Simulation summary

Calculations on NiAl [Pm-3m] (under a constant hydrostatic pressure of 4 GPa, in tension along [100], other stresses relaxed, stress and strain counted from the hydrostatic state) with r2SCAN yield a distance between the Ni-Ni neighbours that the load stretches most (at 12.5% tensile strain) of 3.195 Å, a distance between the Ni-Ni neighbours that the load stretches most (at 15% tensile strain) of 3.266 Å, a distance between the Ni-Ni neighbours that the load stretches most (at 17.5% tensile strain) of 3.337 Å, a distance between the Ni-Ni neighbours that the load stretches most (at 20% tensile strain) of 3.408 Å, a distance between the Ni-Ni neighbours that the load stretches most (at 22.5% tensile strain) of 3.479 Å and a distance between the Ni-Ni neighbours that the load stretches most (at 25% tensile strain) of 3.550 Å. Calculations on NiSi [Pnma] (MnP-type structure, axes b < a < c, in shear on (101) along [010], other stresses relaxed) with r2SCAN (remark: past the peak, where the crystal may have given way) yield a distance between the Ni-Ni neighbours that the load stretches most (at 11.8% shear strain) of 2.991 Å.